First-principles data

compound & symmetry & functional & average DOS within approximately ±0.2 eV of the Fermi level [states/eV per atom] & VRH shear modulus G [GPa] & modulus of elasticity (Hill average) [GPa] & isotropic Poisson ratio (VRH) & longitudinal sound speed in the polycrystalline material [km s⁻¹] & S-wave velocity of the polycrystalline material [km s⁻¹] \\
\hline
SrCo₂GeN & Cmcm, No. 63 & DFT (PBEsol) & 0.502 & 75.56 & 190.5 & 0.261 & 5.803 & 3.302 \\